First-principles data

Cs2PdI6 in I4/mmm (+1% biaxial strain in the (001) plane) was studied in MACE-MPA-0 (machine-learned potential), where its energy difference ΔE with respect to the unstrained lattice equals 0.676 meV atom⁻¹ and its mean in-plane stress σ_∥ (positive = tensile) equals 0.229 GPa.
rhombohedral ZnMg6O7 in R-3m, No. 166 (-0.75% biaxial strain in the (10-10) plane) was studied in PET-MAD-S 1.6 (machine-learned potential), where its energy difference ΔE with respect to the unstrained lattice equals 1.258 meV atom⁻¹ and its mean in-plane stress σ_∥ (positive = tensile) equals -2.924 GPa.
Within r²SCAN, rhombohedral LiAsF6 (lithium hexafluoroarsenate) in R-3, No. 148 (+1.6% biaxial strain in the (0001) plane, other dimensions held) (remark: doubtful: the pseudopotential, basis or grid may have caused an error) is found to have an energy difference ΔE with respect to the unstrained lattice of -0.368 meV atom⁻¹ and a mean in-plane stress σ_∥ (positive = tensile) of 0.676 GPa.
orthorhombic VTiPb2S6 in Pmm2, No. 25 (+1.6% biaxial strain in the (001) plane) was studied in PET-OMat-S (machine-learned potential) (remark: doubtful: it relaxed to a cell whose proportions differ from the given one's by over 8%), where its energy difference ΔE with respect to the unstrained lattice equals 3.191 meV atom⁻¹ and its mean in-plane stress σ_∥ (positive = tensile) equals 1.270 GPa.
trigonal LiGaS2 (lithium thiogallate) in P-3m1, No. 164 (+3% biaxial strain in the (0001) plane) was studied in PET-OMAD-S+D3(BJ) (machine-learned potential), where its energy difference ΔE with respect to the unstrained lattice equals 15.30 meV atom⁻¹ and its mean in-plane stress σ_∥ (positive = tensile) equals 4.979 GPa.
Within GGA-PBEsol, Ge2Sb2Te5 in Cm (-1.2% uniaxial strain along [010]) is found to have an energy difference ΔE with respect to the unstrained lattice of 1.939 meV atom⁻¹ and a uniaxial tensile stress (negative in compression) of -1.726 GPa.
Within EAM (force field), tetragonal Ni3Pt2Co3 in P-4m2, No. 115 (+2% biaxial strain in the (001) plane) is found to have an energy difference ΔE with respect to the unstrained lattice of 4.007 meV atom⁻¹ and a mean in-plane stress σ_∥ (positive = tensile) of 2.603 GPa.
Within rigid-ion Morse (force field), rutile tin dioxide in P42/mnm, No. 136 (+1.6% uniaxial strain along [001]) is found to have an energy difference ΔE with respect to the unstrained lattice of 3.252 meV atom⁻¹ and a uniaxial tensile stress (negative in compression) of 5.423 GPa.
Within PET-MAD-S 1.6 (machine-learned potential), orthorhombic Ni3CoSi8 in Pmmm, No. 47 (+2% biaxial strain in the (001) plane, other dimensions held) is found to have an energy difference ΔE with respect to the unstrained lattice of 10.51 meV atom⁻¹ and a mean in-plane stress σ_∥ (positive = tensile) of 6.068 GPa.
Within GGA-PBEsol, 3C-silicon carbide (+3% biaxial strain in the (001) plane, other dimensions held) is found to have an energy difference ΔE with respect to the unstrained lattice of 28.29 meV atom⁻¹ and a mean in-plane stress σ_∥ (positive = tensile) of 14.06 GPa.
Within MACE-MPA-0 (machine-learned potential), rhombohedral GaInS3 in R-3, No. 148 (+1.5% uniaxial strain along [0001]) is found to have an energy difference ΔE with respect to the unstrained lattice of 1.446 meV atom⁻¹ and a uniaxial tensile stress (negative in compression) of 1.506 GPa.
Within GGA-PBEsol, monoclinic Sn4GeSi7 in Pm, No. 6 (-3% biaxial strain in the (001) plane) is found to have an energy difference ΔE with respect to the unstrained lattice of 23.75 meV atom⁻¹ and a mean in-plane stress σ_∥ (positive = tensile) of -5.235 GPa.